Computed values

According to rev-vdW-DF2 on r²SCAN+rVV10 geometries, the reaction Ga-O + NH3 → Ga-NH2 + H-O of one molecule with one Ga-O bond in a-InGaZnO4 (local geometry of one site picked for a low-energy final state: 1.85 Å bond from the attacked Ga (5 O ligands) to the leaving O (bound to 1 Ga and 2 In, angles to the bond 97° and 150°)) (remark: not checked against measurements; a learned potential made the glass; other bonds change too; the search is unsure in glasses with a metal; includes a lasting rearrangement of the glass) has a pre-reactive complex energy relative to the separated reactants (free molecule and empty glass) of 0.03 eV.
According to rev-vdW-DF2 on r²SCAN+rVV10 geometries, the reaction As-Se + H2 → As-H + H-Se of one molecule with one As-Se bond in amorphous As2Se3 (at one 2.45 Å bond picked as typical, with the attacked As bonded to 3 Se, and the leaving Se to 2 As at an angle of 85° to the bond) (remark: not checked against measurements; a learned potential made the glass) has a pre-reactive complex energy relative to the separated reactants (free molecule and empty glass) of 0.53 eV.
At the PBE0-D3(BJ) on r²SCAN+rVV10 geometries level, the reaction P=O + HCl → P(Cl)-OH of one molecule with one P=O bond in B- and P-doped silica glass with B:P:Si = 3:2:14 (simulated as Si28B6P4O75) (representative site with d(P=O) = 1.45 Å, nearest-neighbour O at 1.45, 1.57, 1.57 and 1.58 Å from the attacked P, =O atom bound to 1 P) (remark: not checked against measurements; the glass is a bond-switching model) shows a pre-reactive complex energy relative to the separated reactants (free molecule and empty glass) of -0.55 eV.
At the r²SCAN+rVV10 level, the reaction Mg-O + H2 → Mg-H + H-O of one molecule with one Mg-O bond in amorphous MgSiO3 (at one 2.02 Å bond picked for a low product, with the attacked Mg bonded to 5 O, and the leaving O to 1 Si and 2 Mg at angles of 91° and 137° to the bond) (remark: not checked against measurements; a learned potential made the glass; other bonds change too; the search is unsure in glasses with a metal; counted from a lower form of the glass) shows a pre-reactive complex energy relative to the separated reactants (free molecule and empty glass) of 0.00 eV.
According to rev-vdW-DF2 on r²SCAN+rVV10 geometries, the reaction Al-N + H2 → Al-H + H-N of one molecule with one Al-N bond in a-Al3O3N (at one 1.93 Å Al–N bond picked for a low product, with the attacked Al bonded to 2 O and 2 N, and the leaving N to 4 Al at 100°, 107° and 107° to the bond) (remark: not checked against measurements; a learned potential made the glass; other bonds change too; the search is unsure in glasses with a metal) has a pre-reactive complex energy relative to the separated reactants (free molecule and empty glass) of 1.30 eV.
At the r²SCAN+rVV10 level, the reaction Nb-O + H2 → Nb-H + H-O of one molecule with one Nb-O bond in a-Nb2O5 (for one 3.99 Å Nb–O bond chosen for its low-energy transition state, attacked Nb coordinated by 6 O, leaving O by 2 Nb, Nb–O–Nb angles 55° and 167° to that bond) (remark: not checked against measurements; a learned potential made the glass; other bonds change too; the search is unsure in glasses with a metal; counted from a lower form of the glass) shows a pre-reactive complex energy relative to the separated reactants (free molecule and empty glass) of -0.03 eV.
At the rev-vdW-DF2 on r²SCAN+rVV10 geometries level, the reaction Si-O + CH3OH → Si-OCH3 + H-O of one molecule with one Si-O bond in porous OSG low-k dielectric (SiCOH) with Si:CH3 = 3:2 (represented by Si27C18O45H54) (attack on Si bonded to 4 O, cleaving one typical 1.61 Å bond to O that bridges 2 Si at 143°) (remark: not checked against measurements; the glass is a bond-switching model) shows a pre-reactive complex energy relative to the separated reactants (free molecule and empty glass) of -0.47 eV.
At the r²SCAN+rVV10 level, the reaction Si-O + HBr → Si-Br + H-O of one molecule with one Si-O bond in a-Si4O5N2 (attack at the Si of one SiO2N2 unit, 1.62 Å bond picked for low saddle-point energy, leaving O shared by 2 Si with a bridging angle of 132°) (remark: not checked against measurements; a learned potential made the glass) shows a pre-reactive complex energy relative to the separated reactants (free molecule and empty glass) of -0.40 eV.